Cu2GeO2 [C2/c, #15] by DFT-PBEsol → average distance from the Ge site to its 4 nearest neighbors 2.076 Å
LaGe2TaO6 [C2/m] by DFT-PBEsol → average distance from the Ge site to its 4 nearest neighbors 2.165 Å
MgGeO2 [C2/m, #12] by DFT-PBE → average distance from the Ge site to its 4 nearest neighbors 2.262 Å
ordered Ge0.25Si0.75O2 [C2, #5] by DFT-PBEsol → average distance from the Ge site to its 4 nearest neighbors 1.742 Å
ordered Ge0.5Si0.5O2 [C2, #5] by DFT-PBE → average distance from the Ge site to its 4 nearest neighbors 1.763 Å
Y2HfGeO7 [Cm] by DFT-PBEsol → average distance from the Ge site to its 4 nearest neighbors 1.772 Å